We ran GGA-PBEsol on Y2Sc2AlInN6 (P2/m) (-1.5% biaxial strain in the (001) plane) and found that its effective mass of electrons is 0.35 m_e.
We ran GGA-PBEsol on TiSi<sub>2</sub>O<sub>6</sub> (C2) (remark: doubtful) and found that its effective mass of electrons is 5.77 m_e.
When SrPbTi2O6 (I4mm) (on the lattice of BaSrTi2O6) is calculated with GGA-PBEsol (remark: doubtful), the effective mass of electrons is 0.67 m_e.
When InAl2P2As (P3m1) (+3.38% shear strain between [1-100] and [11-20]) is calculated with LAK, the effective mass of electrons is 0.39 m_e.
We ran rVV10 on monoclinic Sn4SSeTe2 (Pm) and found that its effective mass of electrons is 0.20 m_e.
We ran TPSS on GeSO<sub>3</sub> (P2<sub>1</sub>/m) and found that its effective mass of electrons is 0.75 m_e.
We ran GGA-PBE on orthorhombic CsCdF2I (Pmmm) (on the lattice of CsPbF2I) and found that its effective mass of electrons is 0.39 m_e.
We ran optB88-vdW on Cd4S3Se (P3m1) (-1.5% biaxial strain in the (0001) plane) and found that its effective mass of electrons is 0.09 m_e.
When TiMg<sub>2</sub>GeO<sub>6</sub> (R3) is calculated with PBE+U (remark: doubtful), the effective mass of electrons is 1.35 m_e.
When AgNO<sub>2</sub> (Imm2) is calculated with r2SCAN+D4, the effective mass of electrons is 1.70 m_e.
We ran GGA-PBE on ordered Mg<sub>0.2</sub>Zn<sub>0.8</sub>O (R3m) ((0001)-plane biaxial strain: +3%, cell clamped out of plane) and found that its effective mass of electrons is 0.16 m_e.
When InSc<sub>4</sub>B<sub>2</sub>N<sub>7</sub> (Cm) ((001)-plane biaxial strain: +1%, cell clamped out of plane) is calculated with GGA-PBE, the effective mass of electrons is 0.67 m_e.
We ran GGA-PBEsol on sodium molybdenum oxide (Na<sub>2</sub>MoO<sub>4</sub>) (Fd-3m) (uniaxially strained by -1% along [001]) (remark: doubtful) and found that its effective mass of electrons is 4.60 m_e.
When lead titanium tin oxide (Pb<sub>2</sub>TiSnO<sub>6</sub>) (P4/mmm) is calculated with GGA-PBE, the effective mass of electrons is 0.29 m_e.
When ordered Al<sub>0.8</sub>In<sub>0.2</sub>N (R-3m) is calculated with GGA-PBEsol, the effective mass of electrons is 0.48 m_e.
When SiO<sub>2</sub> (P2<sub>1</sub>3) (uniaxially strained by +2.4% along [110]) is calculated with PBE+D3, the effective mass of electrons is 0.61 m_e. When SiO2 (amorphous) is measured, the electron mass is 0.5 m_e (film, tunnelling effective mass, thermally grown thin oxide, Fowler-Nordheim tunnelling).
When ordered Ga<sub>1.5</sub>Al<sub>0.5</sub>O<sub>3</sub> (Cm) ((001)-plane biaxial strain: +1.6%) is calculated with GGA-PBEsol, the effective mass of electrons is 0.26 m_e.
We ran GGA-PBEsol on K3TeF (Pm-3m) (-2.4% biaxial strain in the (001) plane) and found that its effective mass of electrons is 0.27 m_e.
When marcasite-type FeP<sub>2</sub> (Pnnm) is calculated with WC, the effective mass of electrons is 1.18 m_e.
We ran DFT-LDA on TiSi<sub>3</sub>O<sub>8</sub> (P3m1) ((10-10)-plane biaxial strain: +3%) (remark: doubtful) and found that its effective mass of electrons is 5.07 m_e.
When CoCuOSe (R3m) is calculated with r2SCAN meta-GGA, the effective mass of electrons is 0.57 m_e.
We ran GGA-PBE on ordered AlSb<sub>0.25</sub>As<sub>0.75</sub> (P-43m) (uniaxially strained by -1.5% along [001]) and found that its effective mass of electrons is 0.14 m_e.
When AlSc<sub>2</sub>PAs<sub>2</sub> (P-6m2) is calculated with GGA-PBEsol (remark: doubtful: the gap is so narrow that the bands may be inverted), the effective mass of electrons is 0.17 m_e.
We ran GGA-PBE on GeZr2TiO8 (P-4m2) (on the lattice of HfZr2TiO8) and found that its effective mass of electrons is 0.35 m_e.
We ran PBE+D4+SOC on ordered Cd<sub>0.5</sub>Zn<sub>0.5</sub>S (P-4m2) and found that its effective mass of electrons is 0.15 m_e.
When strontium calcium titanium oxide (SrCaTiO<sub>4</sub>) (I4mm) is calculated with GGA-PBE (remark: doubtful), the effective mass of electrons is 0.62 m_e.
We ran r2SCAN meta-GGA on sodium tantalum niobium oxide (Na<sub>2</sub>TaNbO<sub>6</sub>) (P4/m) ((001)-plane biaxial strain: +3%) and found that its effective mass of electrons is 0.45 m_e.
We ran PBE+D3(BJ) on ordered AlSe<sub>0.5</sub>S<sub>0.5</sub> (Cm) (remark: doubtful) and found that its effective mass of electrons is 0.46 m_e.
When Pb<sub>2</sub>Cs<sub>2</sub>Cl<sub>3</sub>Br<sub>3</sub> (Pmmm) (uniaxially strained by +0.8% along [010]) is calculated with GGA-PBEsol, the effective mass of electrons is 0.20 m_e.
We ran r2SCAN meta-GGA on orthorhombic SrCaC2O6 (Pmc21) and found that its effective mass of electrons is 1.02 m_e.
When indium gallium aluminum sulfide (InGa<sub>2</sub>AlS<sub>4</sub>) (P3m1) is calculated with r2SCAN meta-GGA, the effective mass of electrons is 0.69 m_e.
When potassium tin selenide (K<sub>2</sub>Sn<sub>2</sub>Se<sub>5</sub>) (C2/c) (at 1.5 GPa) is calculated with r2SCAN meta-GGA, the effective mass of electrons is 0.48 m_e.